{"formula": "zinc-blende ZnSe", "sg": "#216", "case": "C_{Se} defect, -2 charge state, 1 × 10²⁰ defects per cm³, excluding phonon scattering by free carriers", "xc": "r2SCAN + T-matrix and Boltzmann transport", "remark": "this method missed its lab check on dopants that give free carriers", "lattice thermal conductivity at 300 K with defect scattering from the mass difference only [W/m·K]": 16.6}
{"formula": "rhombohedral LaAlO3", "sg": "R-3c", "case": "F on O's site next to a vacancy of La, charge -2", "xc": "DFT (r2SCAN)", "remark": "such values missed their lab check, which had only other elements", "initial-state EB(defective) − EB(pristine) for Al 2p, averaged over 2 atoms 2.4 Å from the defect center [eV]": 0.10, "initial-state EB(defective) − EB(pristine) for La 3d, averaged over 2 atoms 3.0 Å from the defect center [eV]": -0.16}
{"formula": "amorphous In-Ga mixed oxide with a molar In-to-Ga ratio of 1:2", "case": "In atom (bonded to 5 O; 3.68 Å from the defect) at interstitial H (charge -1; as H on metal; nearest metals Ga at 1.7 Å, Ga at 1.9 Å, In at 3.3 Å, Ga at 3.4 Å and Ga at 3.4 Å)", "xc": "DFT (r2SCAN)", "remark": "such values missed their lab check, which had only other elements; a learned potential made the glass; usually not the lowest form at this charge", "C_Q (e²qQ/h) of ¹¹⁵In [MHz]": 247, "η (EFG)": 0.36}
{"formula": "bilayer-stepped 4H-SiC(0001), otherwise H-saturated", "case": "reaction SiH2Cl* + H* → SiH2* + HCl(g) (elimination from an adsorbed fragment; the group's Cl leaves with the other site's H, and its Si atom bonds to that site) at an atom of a step's edge and a top atom bonded to it (C-SiH2Cl and Si-H), A = 2.62 nm² per surface cell", "xc": "transition-state theory on ωB97M-V//r2SCAN+rVV10 with a CCSD(T) cluster correction", "remark": "not checked against measurements; the reference surface relaxed to a lower form", "base-10 logarithm of the barrier-crossing rate constant in s⁻¹ at 1100 °C": 2.6, "base-10 logarithm of the barrier-crossing rate constant in s⁻¹ at 1350 °C": 4.4, "base-10 logarithm of the barrier-crossing rate constant in s⁻¹ at 1600 °C": 5.7}
{"formula": "β-Ga2O3", "sg": "C2/m", "case": "C on O's site next to Ca on Ga's site, charge 0, spin 1/2, on the O site with 3 Ga at a mean 1.91 Å and the Ga site with 6 O at a mean 2.00 Å, about C1 symmetry, nucleus: O with 3 Ga at 1.84 to 1.91 Å, 2.93 Å from the atom with the most spin", "xc": "hybrid DFT (HSE06)", "p-projected spin magnetization within the atom's PAW sphere [electrons]": 0.019}
{"formula": "zinc-blende SiGe", "sg": "F-43m", "case": "Au on Si's site, an ordered alloy, net spin 1 μB at charge 0 and 0 μB at charge -1", "xc": "hybrid DFT (HSE06)", "remark": "the spin is unsure", "generalised configuration coordinate offset ΔQ between the 0 and -1 charge states [amu^½ Å]": 2.21, "largest single-atom relaxation between charge states 0 and -1 [Å]": 0.09}
{"formula": "SiO2 on (111) silicon (model 2)", "case": "Si dangling bond (backed by three Si, a centre of the Pb family) (charge +1; 2.0 Å into the Si from the interface; nearest its centre are Si at 0.0 Å, Si at 2.3 Å and Si at 2.3 Å) in a stack", "xc": "PBEsol on HSE06 geometries", "remark": "atoms' shifts narrowly missed their lab check; one small model of the interface", "initial-state Si 2p binding energy shift due to the defect, for a single atom 0.0 Å from the defect centre [eV]": 1.34, "mean defect-induced chemical shift of the silicon 2p binding energy (initial state, 3 atoms at 2.3 Å from the defect centre) [eV]": 0.56, "mean defect-induced chemical shift of the silicon 2p binding energy (initial state, 2 atoms at 3.4 Å from the defect centre) [eV]": 0.45, "initial-state Si 2p binding energy shift due to the defect, for a single atom 3.6 Å from the defect centre [eV]": 0.44, "initial-state Si 2p binding energy shift due to the defect, for a single atom 3.7 Å from the defect centre [eV]": 0.35, "initial-state Si 2p binding energy shift due to the defect, for a single atom 3.8 Å from the defect centre [eV]": 0.37}
{"formula": "[Pb(C2H7NO)2(H2O)]2+ in water", "case": "roughly square pyramidal, singlet, ligand bound by 2 alcohol OH and 2 amine N, protonated at coordinated alcohol O ×2; ligand, in any protonation state: ethanolamine", "xc": "B3LYP-D4/C-PCM with no outer waters", "maximum harmonic vibrational wavenumber [1/cm]": 3841}
{"formula": "β-phase Si3N4 (0001) surface with areal densities of 6.0 NH2/nm² and 6.0 NH/nm²", "case": "band of the skeletal bend at CH bonded to two C and Hf (mixed with the skeletal bend at Hf bonded to five C and three N; bend of CH bonded to two C and Hf; the higher in wavenumber of 2 such; 2 modes per cell) at the reacting site after the step N-H* + HfCp(NMe2)3 → N-Hf(C5H5)(NMe2)2* + HNMe2, in-plane cell area of 1.5 nm²", "xc": "rev-vdW-DF2", "remark": "not checked against measurements; the product may have lower forms", "out-of-plane IR intensity per cell [km/mol]": 0.1}
{"formula": "(0001) face of α-quartz (SiO2) carrying 9.7 geminal silanol groups per square nanometre", "case": "ordered monolayer of the silanetriol C11H27NO3Si (O-H* + R-Si(OH)3 → O-Si(OH)2R* + H2O, R = 11-aminoundecyl), surface density 3.25 molecules per nm², 2 in each cell", "xc": "rev-vdW-DF2", "remark": "this kind of calculation missed its lab check; such tilts were far too large; the silanes aren't cross-linked", "average cant angle of the tails, measured from the surface normal [deg]": 54}
{"formula": "In2O3 (Ia-3) with Sb on 1.56% of the In sites (4.8×10²⁰ cm⁻³)", "case": "periodic array of neutral dopants, site beside 6 O, at the undoped r2SCAN lattice, no spin-orbit coupling", "xc": "TASK on r2SCAN geometries", "remark": "not checked against measurements", "calculated undoped band-gap energy Eg0 [eV]": 2.666}
{"formula": "O-vacancy defect near the interface of an amorphous La2O3 film on amorphous HfO2", "case": "3-coordinated site (all Hf) in amorphous HfO2, 3.2 Å away from interface 2", "xc": "TASK", "remark": "one site in one model; shallow levels aren't counted; a lower structure may be missing", "energetically favored charge state with the Fermi level at the top of the valence band of amorphous La2O3 [e]": 2, "stable charge state at the CBM of amorphous La2O3 [e]": -2}
{"formula": "anatase TiO2", "case": "(N_{O}–N_{O}) defect complex, charge +1, spin 1/2, about Cs symmetry, nucleus: Ti with 4 O at 1.84 to 1.93 Å and 2 N at 1.90 to 2.23 Å, 2.23 Å from the atom with the most spin", "xc": "hybrid DFT (HSE06)", "remark": "hardly checked against measurements for such a metal; this charge is never the stable one; much of the isotropic part may be the PAW potential's error; the orbital term is left out, and may be large", "principal titanium-47 hyperfine parameter closest to zero [MHz]": 2.36, "⁴⁷Ti hyperfine matrix eigenvalue with the second-largest absolute value [MHz]": 2.37, "largest-magnitude principal value of the ⁴⁷Ti hyperfine tensor [MHz]": 3.57, "core-polarization contribution to the ⁴⁷Ti isotropic hyperfine coupling [MHz]": 0.31}
{"formula": "cubic Sc2O3", "sg": "#206", "case": "(Zr_{Sc}–V_{Sc}) defect complex, lowest formation energy configuration for each q", "xc": "hybrid DFT (HSE06)", "remark": "not checked against measurements", "defect relaxation volume in charge state -2 at EF = E_VBM [Å^3]": 9.3, "relaxation volume of the defect with charge -2, electron chemical potential at the CBM [Å^3]": 6.7, "lowest (most negative or least positive) strain derivative of the formation energy among defect orientations, (001) biaxial tension, charge state -2, Fermi level at the valence band maximum [meV/%]": -124, "(dE_f/dε_∥)_max over orientations, (001) biaxial strain, tension positive, q = -2, EF = E_VBM [meV/%]": -116, "strain derivative of the defect formation energy for uniaxial stress along [110] (tensile strain positive), charge state -2, EF at the VBM, minimum over defect orientations [meV/%]": -82, "max. dE_f/dε over orientations (uniaxial stress ∥ [110], tensile ε > 0, q = -2, EF = E_VBM) [meV/%]": -7}
{"formula": "hydroxylated monoclinic HfO2(-111), with 2.3 terminal OH and 2.3 bridging OH per nm², after 3.1 exchanges per nm² of OH for Cl", "case": "one impact of a neutral 50 eV Ar atom, incident along the normal, aimed at a point 0.1 Å from the highest Hf atom, on a line that passes 1.87 Å from O at the top and 0.10 Å from Hf 1.0 Å below the top, slab at 0 K", "xc": "r2SCAN+rVV10 on r2SCAN geometries", "remark": "not checked against measurements; the pseudopotentials make the closest collision's repulsion too high; one trajectory, not a mean; too near zero to tell its sign", "E(relaxed slab) + E(departed species at rest) − E(initial slab) − E(free projectile) [eV]": 0.14}
{"formula": "O-vacancy defect near the interface of an amorphous SiO2 film on amorphous InGaZnO4 (model #2)", "case": "at a depth of 1.7 Å in amorphous SiO2 from interface 1", "xc": "hybrid DFT (HSE06)", "remark": "one site in one model; one charge is only metastable; includes a wider rearrangement of the stack; this method missed its lab check", "E(0/-1) − EV, with EV of amorphous InGaZnO4 [eV]": 3.98}
{"formula": "pristine Ta(110)", "case": "ordered monolayer of the sulfonic acid C10H5F17O3S (R-SO3H → RSO3* + ½ H2, R = 1H,1H,2H,2H-perfluorodecyl), surface density 3.72 molecules per nm², 2 in each cell", "xc": "r2SCAN+rVV10 on rev-vdW-DF2 geometries", "remark": "not checked against measurements", "energy of reaction per attached molecule starting from the unfunctionalised substrate and the gas (negative if downhill) [eV]": -3.57, "Φ_bare [eV]": 5.01}
{"formula": "amorphous Ga-Zn mixed oxide with a molar Ga-to-Zn ratio of 1:2", "case": "O atom (bonded to 1 Ga and 2 Zn; 2.67 Å from the defect) at an O vacancy (charge +2; the missing O was bonded to 1 Ga and 3 Zn; nearest metals Ga at 2.1 Å, Zn at 2.3 Å, Zn at 2.4 Å, Zn at 2.5 Å and Zn at 3.2 Å)", "xc": "HSE06 on r2SCAN geometries", "remark": "such values missed their lab check; a learned potential made the glass", "¹⁷O C_Q [MHz]": 3.17}
{"formula": "gaseous SnCl3(NC4H8)", "case": "name: trichloro(pyrrolidino)tin", "xc": "binary-encounter-Bethe (BEB) theory on G0W0 levels//ωB97X-D3(BJ)", "remark": "not checked against measurements", "total ionization cross section at an incident electron energy of 10 eV [Å²]": 0.0977, "total ionization cross section at an incident electron energy of 12 eV [Å²]": 0.407, "total ionization cross section at an incident electron energy of 15 eV [Å²]": 3.46, "total ionization cross section at an incident electron energy of 20 eV [Å²]": 9.63, "total ionization cross section at an incident electron energy of 30 eV [Å²]": 18.3, "total ionization cross section at an incident electron energy of 50 eV [Å²]": 25.2}
{"formula": "monoclinic ZrO2", "case": "(Ta_{Zr}–Y_{Zr}) defect complex, charge -1, spin 1/2, about C1 symmetry, nucleus: Ta with 7 O at 2.01 to 2.24 Å, part of the defect and with the most spin", "xc": "PBEsol on HSE06 geometries", "remark": "transition-metal guests' couplings missed their lab check; much of the isotropic part may be the PAW potential's error; the PAW potential made test molecules' isotropic parts too large; the orbital term is left out, and may be large; the isotropic part lacks core polarization", "isotropic hyperfine coupling constant of ¹⁸¹Ta [MHz]": -223}
{"formula": "clean C54-TiSi2(001)", "case": "C atom (bonded to 3 H and N; one of 8 alike) of intact adsorbed Ti(NMe2)4, at a coverage of 0.64/nm²", "xc": "PBEsol ΔSCF on r2SCAN+rVV10 geometries", "remark": "not checked against measurements; the thin slab distorts; the surface is metastable, as it has a lower form; partly dissociated, with a bond stretched by over 18%", "core-level C 1s binding-energy shift (relative to C bonded to 3 H and N in gaseous Ti(NMe2)4, a mean over 8 such atoms, after adding the adsorbate-free surface's work function) [eV]": -1.53}
{"formula": "gas-phase ligand exchange MoH2Cp2 + Al(N(CH3)2)3 → MoH(N(CH3)2)Cp2 + AlH(N(CH3)2)2", "xc": "transition-state theory with Eckart tunneling on ωB97M-V//ωB97X-D3(BJ)", "remark": "not checked against measurements", "log10 k_HPL at 100 °C (k in cm³/molecule/s)": -31.2, "log10 k_HPL at 200 °C (k in cm³/molecule/s)": -28.2, "log10 k_HPL at 300 °C (k in cm³/molecule/s)": -26.1, "log10 k_HPL at 400 °C (k in cm³/molecule/s)": -24.7}
{"formula": "pristine (110) surface of rutile SnO2", "case": "ordered monolayer of the phosphonic acid C6H2F5O3P (R-PO(OH)2 → RPO3H* + H*, R = pentafluorophenyl, H* on a surface anion), surface density 3.11 molecules per nm², 2 in each cell", "xc": "optB88-vdW on rev-vdW-DF2 geometries", "remark": "not checked against measurements; sensitive to the slab's thickness; protons moved, so the layer isn't quite the equation's product", "energy of reaction per attached molecule starting from the unfunctionalised substrate and the gas (negative if downhill) [eV]": -3.81}
{"formula": "amorphous In-Ga mixed oxide with a molar In-to-Ga ratio of 1:5", "case": "H atom (of a hydroxyl; nearest O at 0.986 and 1.62 Å; its O has Ga at 1.86 Å (which has 4 O), In at 2.11 Å (6 O)) at interstitial H (charge -1; as a hydroxyl; nearest metals Ga at 2.2 Å, Ga at 2.4 Å, In at 2.7 Å, In at 3.0 Å and Ga at 3.2 Å)", "xc": "DFT (r2SCAN)", "remark": "such values missed their lab check, which had only other elements; a learned potential made the glass; metals trap two of the electrons, and in HSE06 such forms are almost never as stable as charge +1; includes a lasting rearrangement of the glass", "²H C_Q [MHz]": 0.223, "η (EFG)": 0.05}